GGA-PBEsol predicts that ordered Hf1.5Zr0.5SiTe (space group P3m1) has a ΔHf of -0.82 eV/atom.
AM05 gives KGe6 (space group Cmcm) (remark: doubtful: it includes the strain energy of another functional's geometry) a ΔHf of -0.06 eV/atom.
SOGGA predicts that Pb2SnMgTe4 (space group C2/m) (remark: doubtful: it includes the strain energy of another functional's geometry) has a ΔHf of -0.43 eV/atom.
r2SCAN+rVV10 predicts that C10H10Au2Cl2N2O2 (space group P-1) has a ΔHf of -0.18 eV/atom.
SevenNet-l3i5 (machine-learned potential) predicts that Fe4N3 (space group I4/mmm) has a ΔHf of 0.06 eV/atom.
HSE predicts that CaMgPt4 (space group F-43m) (remark: doubtful: it includes the strain energy of another functional's geometry) has a ΔHf of -0.84 eV/atom.
r²SCAN gives BaIrGa2 (space group Cmcm) a ΔHf of -0.61 eV/atom.
r²SCAN gives KSeO4 (space group P-1) a ΔHf of -1.05 eV/atom.
DFT-LDA gives MgHgZn4Te6 (space group P3m1) a ΔHf of -0.30 eV/atom.
HSE predicts that Nb3VSi2Sn2 (space group P-6m2) has a ΔHf of -0.24 eV/atom.
rev-vdW-DF2 gives SnNbMo2S8 (space group P-6m2) a ΔHf of -0.81 eV/atom.
WC gives MoMnGe (space group P-62m) (remark: doubtful: it includes the strain energy of another functional's geometry) a ΔHf of -0.08 eV/atom.
GGA-PBEsol gives Ba2HfBiO6 (space group P-1) a ΔHf of -2.68 eV/atom.
vdW-DF2 gives TiWRu3Al3 (space group Pmm2) (remark: doubtful: it includes the strain energy of another functional's geometry) a ΔHf of -0.27 eV/atom.
WC predicts that LaFe2Ga (space group P63/mmc) (remark: doubtful: it includes the strain energy of another functional's geometry) has a ΔHf of -0.06 eV/atom.
MS2 predicts that ordered Ge0.75Sn0.25S0.5Se0.5 (space group Pmm2) (remark: doubtful: it includes the strain energy of another functional's geometry) has a ΔHf of -0.20 eV/atom.